Simulation summary

Cu-Sn compound CuSn2, thin (001)-oriented layer, about 12 Å thick, with In for the outermost Sn | LDA | workfunction: 4.29 eV
tantalum molybdenum ruthenium germanide TaMo2RuGe8 (space group Pm), neutral missing germanium atom (v_{Ge}) (site 4 of 8), 24-atom cell | HISS | average DOS within approximately ±0.4 eV of the Fermi level: 0.279 states/eV per atom
Sn6SSe5 (space group C2/m), (010)-oriented surface, 18.9 Å film | PET-OMat-S (machine-learned potential) | γ_surf: 0.27 J/m2
Cr-Rh compound CrRh2 (space group I4/mmm) | GGA-PBEsol | Debye temperature Θ_D from the average sound velocity: 523.6 K
MgAgSb (space group I-4c2), Au substituting for Ag (9-fold site), 1 in 8 | GGA-PBEsol | energy of substitution: -0.41 eV
Sc-Pd-Ni compound ScPd2Ni (space group P4/mmm), neutral missing nickel atom (v_{Ni}), 32-atom cell | GGA-PBEsol (remark: doubtful) | total magnetization of the cell: 1.844 Bohr magnetons
Sr8Bi4OF2 (space group I4/mmm), Ge substituting for Bi (14-fold site), 1 in 8 | BEEF-vdW (remark: doubtful: the moment doesn't fit the electron count, so bands are partly filled on this k-mesh) | total magnetization of the cell: 0.531 Bohr magnetons | largest local magnetic moment (spin contribution): 0.083 Bohr magnetons
In4GaP2Sb3 (space group P1), Zn substituting for In (site 1 of 4), 1 in 16 | vdW-DF-C09 (remark: doubtful: it includes the strain energy of another functional's geometry) | energy of substitution: 0.23 eV
Mg3BeGe4P8 (space group C2) | r²SCAN | formation energy from the elements: -0.34 eV atom⁻¹
urania (UO2) (space group Fm-3m), hydrogen at the oxygen position (H_{O}), 1 in 16 | HSE | total magnetization of the cell: 17 Bohr magnetons | largest local magnetic moment (spin contribution): 1.803 Bohr magnetons
CdAl4As4Se (space group R3m), (11-20)-oriented surface, 6.1 Å film | r²SCAN | γ_surf: 0.77 J/m2
TiRuIrAl (space group F-43m), (110) surface, 8.5 Å film | r²SCAN | average distance from each atom to its closest neighbor: 2.562 angstrom | film thickness (nucleus to nucleus): 6.633 angstrom | shortest nearest-neighbor distance: 2.500 angstrom
zinc-blende InAs (space group F-43m), Re substituting for In, 1 in 16 | PET-OMat-S+D3(BJ) (machine-learned potential) | energy of substitution: 2.85 eV
eta-AuSn4 (space group Ccce), (010) surface, 17.6 Å film | vdW-DF-C09 | workfunction: 4.00 eV
MgCdHgZnS4 (space group I-4) | SOGGA | bulk modulus K: 66 GPa
FePSe (space group P21/c), tellurium at the phosphorus position (Te_{P}), 1 in 12 | GGA-PBEsol | energy of substitution: 1.33 eV